Calculated properties

monoclinic ZrO2 (P21/c) by PBE => mean distance between the zirconium site and the 7 closest atoms 2.174 Å